Task: estimate the SCAN result for La₂CoNi₇Zn₂ [P6̄m2, No. 187] (remark: doubtful: it includes the strain energy of another functional's geometry).
Answer: mixing energy relative to LaNi₄Zn and LaCo₄Zn in the P6̄m2 structure 11.27 meV/atom